Calculated properties

[r2SCAN meta-GGA] hexagonal YCo3Al2 (P6/mmm): max. atomic-sphere spin moment ms = 1.24 μ_B